[r2SCAN-D4//ωB97X-D3(BJ)] gas-phase ligand exchange Ni(acac)2 + SiH3N(CH3)2 → Ni(N(CH3)2)(acac) + SiH3OC(CH3)(CHC(CH3)(O)), acac: acetylacetonate (remark: not checked against measurements; a ground state's spin is unsure): reaction enthalpy at 298 K = 105.4 kJ/mol
[harmonic transition-state theory on RPBE//rev-vdW-DF2] reaction Rh(EtCp)(chd)* → Rh(EtCp)* + chd* on Rh(111) precovered with 7.6 O per nm², 1.57 nm² cell, chd: 1,3-cyclohexadiene (remark: the layer has a lower arrangement that the search missed; counts from the reactant's rearranged layer; the top may be too high, as its layer is in a higher form than the reactant's; the search may have missed a lower arrangement of the layer; any barrier to entering the layer is left out; DFT didn't follow the whole path; may be too fast, as any rise to the separated fragments isn't counted): log10 of the reaction probability per collision from the gas (300 °C, if the layer doesn't block it) = -20.2
[LC-ωPBE-D3(BJ)/SMD//B3LYP-D4] the aqueous cleavage of the Si-N bond of Si(OSi(OH)3)(OH)2-NHSiH3 (a cluster model of nitride with silica on it) by H3PO4 with H3O⁺, 3 further explicit waters, etchant at 1 mol/L, its parts already together, associative path (remark: this method missed its lab check; ωB97M-V's Si-N barriers are far below those from measured etch rates): Gibbs energy barrier at 25 °C (largest rise from the reactants or any minimum reached first) = 26.9 kJ/mol, log10 of the Eyring rate per bond in s⁻¹ (25 °C, 1 mol/L of preassociated etchant) = 8.1
[r2SCAN] Ga2O3 in the amorphous state, O atom (bonded to 3 Ga; 2.45 Å from the defect) at an O vacancy (charge 0; the missing O was bonded to 3 Ga; nearest metals Ga at 1.4 Å, Ga at 1.7 Å, Ga at 2.5 Å, Ga at 3.3 Å and Ga at 3.4 Å) (remark: not checked against measurements; a learned potential made the glass; with the core hole its sign may differ): initial-state O 1s binding-energy shift (relative to its element's mean in the defect-free film) = 0.36 eV, initial-state O 1s binding-energy shift (relative to the same atom without the defect) = -0.03 eV
[r2SCAN] 4H-silicon carbide, chlorine at the carbon position paired with vanadium at the silicon position, on the quasi-cubic site of C and the quasi-cubic site of Si, net spin 1 μB at charge +3 and 2 μB at charge +2 (remark: such values missed their lab check): emission width at 0 K (electron capture at charge +3) = 0.37 eV
[optB88-vdW//rev-vdW-DF2] reaction Cu(dmap)2* → Cu(CH3N(CH3)CH2CH(CH2)O)(dmap)* + H* on Al-terminated θ-CuAl2(001) precovered with 16.4 H per nm², 1.83 nm² cell, dmap: 1-dimethylamino-2-propoxide (remark: the same calculation in rev-vdW-DF2 missed its lab check on clean surfaces' barriers; the barrier may be far too high, as the path may not begin at the reactant's lowest pose; the surface itself rearranges; the layer rearranges into a higher form than its reference, and a lower one may exist; may include a further rebuilding of the surface): energy of the transition state relative to the gas-phase reactant = -0.24 eV, energy of the transition state less that on the clean surface, both relative to the gas = 2.93 eV
[HSE06-D3(BJ)//r2SCAN+rVV10] a-SiO2 with 2.1 OSiMe3/nm² and 2.1 OH/nm², etch step (*O)3Si(OSi(CH3)3) + HF(g) + HF(g) → (*O)3SiF + HF(g) + Si(CH3)3(OH)(g) (HF replacing OSi(CH3)3, with a second HF as the proton's relay), initial d(Si-O) = 1.59, 1.61, 1.65, 1.65 Å at the reacting Si, 1.59 Å bond broken, cell area 1.45 nm² (remark: not checked against measurements; one patch of a glass that a learned potential made; one site of one small amorphous model): co-adsorption energy of both molecules before reaction (negative if bound) = -0.87 eV
[PBEsol] Si self-diffusion along the Σ3 (111)[1-10] symmetric tilt grain boundary in diamond-cubic Si, charge state q = 0 (remark: not checked against measurements; a filled level lies in the conduction band, so the defect's own charge may not be the cell's; not relaxed in its magnetic state): activation energy in the easiest direction minus the bulk's = -0.55 eV
[r2SCAN ΔSCF on r2SCAN+rVV10 geometries] bare In0.5Ga0.5As(110), surface Ga atom (bonded to 3 As, and to O of the adsorbate; 0.6 Å below the adsorbate-free surface's top heavy atom) beside intact adsorbed RuO4, coverage 0.69 per nm² (remark: its lab check passed, but had no case like this; the alloy is an ordered stand-in; a bond of the surface opens): core-level Ga 2p3/2 binding-energy shift (relative to the substrate's own line) = -0.12 eV, initial-state part of the Ga 2p3/2 shift (relative to the substrate's own line) = -0.41 eV, final-state (screening) part of the Ga 2p3/2 shift (relative to the substrate's own line) = 0.29 eV
[r2SCAN ΔSCF on HSE06 geometries] Hf0.5Zr0.5O2/SiO2 on Si(001), O atom (bonded to 2 Hf at 1.97 to 2.31 Å and 1 Zr at 2.16 Å; 3.5 Å from the defect's centre; 2.3 Å into the amorphous Hf0.5Zr0.5O2 from the SiO2/Hf0.5Zr0.5O2 interface nearest the channel's lower face) at interstitial H (charge -1; 4.4 Å into the amorphous Hf0.5Zr0.5O2 from the SiO2/Hf0.5Zr0.5O2 interface nearest the channel's lower face) in a stack (remark: atoms' shifts narrowly missed their lab check; one small model of the interface; includes a wider rearrangement of the stack; without the defect, a final state kept from drawing electrons into an empty level; not converged with the cell's size): core-level O 1s binding-energy shift (relative to the same atom without the defect) = -0.29 eV
[DLPNO-CCSD(T)/CBS//B3LYP-D4 plus ωB97M-V/SMD solvation] reaction SiF2(CH3)(OSiH3) + HF → SiF3(CH3) + SiH3(OH) in aqueous solution, purely implicit solvation in pure water, undissociated molecules at 1 M (remark: checked against only a few measurements; the continuum hydrates HF too weakly): Gibbs energy of reaction at 25 °C = -21.4 kJ/mol
[ωB97M-V/SMD//B3LYP-D4] the fourth intermediate in the aqueous cleavage of the Si-N bond of Si(NH2)2(OH)-NH2 (a cluster model of silicon nitride) by H3PO4 with H3O⁺, 3 further explicit waters, etchant at 1 mol/L, its parts already together, associative path; at this point: adduct: Si-N Wiberg bond order (bond to the leaving group) = 0.46, intrinsic atomic orbital charge on the central Si = 1.78 e, intrinsic atomic orbital charge on the leaving N = -0.75 e